Simulation summary

According to PBEsol, titanium niobium copper silicide (TiNbCu2Si4) (No. 99) has a C33 of 250.6 GPa, a C44 of 132.3 GPa, a polycrystalline Poisson's ratio ν (Hill average) of 0.217, a longitudinal wave speed c_L in a polycrystal of 7.335 km s⁻¹, an isotropic aggregate V_S of 4.407 km s⁻¹ and a Debye temperature Θ_D from the average sound velocity of 608.5 K.
According to LDA, potassium lutetium niobium oxide (K3LuNb2O8) (No. 164) has a calculated E_g^dir of 4.338 eV.